First-principles data

r2SCAN meta-GGA run on LiSmS2 (R-3m) (remark: 4f moments left out) finished: magnetic moment = 0.00 μ_B/atom
HSE06 hybrid DFT run on CaNb2O6 (Pm-3) finished: magnetic moment = 0.00 μ_B/atom
r2SCAN meta-GGA run on NdNiGe (Pnma) (remark: 4f moments left out) finished: magnetic moment = 0.00 μ_B/atom
r2SCAN meta-GGA run on RhSbAs (P2_1/c) finished: magnetic moment = 0.00 μ_B/atom
r2SCAN meta-GGA run on AgIn8(PF6)7F6 (P1) finished: magnetic moment = 0.00 μ_B/atom
r2SCAN meta-GGA run on Zr3Mn8Al (P3m1) finished: magnetic moment = 0.00 μ_B/atom
r2SCAN meta-GGA run on GaOsO4 (I4_1md) finished: magnetic moment = 0.00 μ_B/atom
r2SCAN meta-GGA run on Y2ZnGa3 (P3m1) finished: magnetic moment = 0.00 μ_B/atom
HSE06 hybrid DFT run on ScGaO3 (C2/m) finished: magnetic moment = 0.00 μ_B/atom
r2SCAN meta-GGA run on Ca7HgHf12O32 (Cm) finished: magnetic moment = 0.00 μ_B/atom
r2SCAN meta-GGA run on Sc6NiTe2 (P-62m) (remark: the magnetic order is undecided) finished: magnetic moment = 0.08 μ_B/atom
r2SCANh run on HfNiGe (Pnma) finished: magnetic moment = 0.00 μ_B/atom
r2SCAN meta-GGA run on HfSeI (P4_2/mmc) finished: magnetic moment = 0.00 μ_B/atom
DFT (PBEsol) run on Zr3GaC (Cmcm) finished: magnetic moment = 0.00 μ_B/atom
r2SCAN meta-GGA run on Nb5Si4 (Pnma) finished: magnetic moment = 0.00 μ_B/atom
r2SCAN meta-GGA run on YGeSi (Cmcm) finished: magnetic moment = 0.00 μ_B/atom